At the PBEsol level, AgCuIn (I4/mmm, no. 139) shows a cell volume per atom of 17.5 Å3/atom.